DFT results

## clean C54 TiSi<sub>2</sub>(001) surface, P atom (bonded to 2 Si and 2 Ti of the surface) of reacted PCl3 (split into P (on Si and Ti) and 3 × Cl (on Ti)), surface coverage 0.64 nm⁻²
r2SCAN on r2SCAN+rVV10 geometries results
remark: the thin slab distorts; the surface is metastable, as it has a lower form; other products may be lower
Bader charge on P in the ground state: -1.37 e
atoms-in-molecules (AIM) charge on P with the core vacancy present and its charge counted: -1.31 e
Bader electron gain ΔN of the adsorbate in response to core ionization (overestimates the transferred charge): 0.95

## Pt [Fm-3m], P on Pt's site at the intrinsic stacking fault on (111)
DFT (r2SCAN) results
phosphorus Bader net charge at the nearest site to the fault plane: 0.43 e
relaxation volume Ω<sub>rel</sub> in the bulk-like region distant from the fault: 1.4 Å³

## zinc-blende gallium phosphide, defect pair of interstitial hydrogen and an oxygen substitutional on phosphorus, charge 0, atom: P with 4 Ga at 2.33 to 2.35 Å, 3.1 Å from the defect
DFT (r2SCAN) results
ground-state Bader charge of P: -0.80 e
change in P Bader charge relative to the perfect crystal: 0.00 e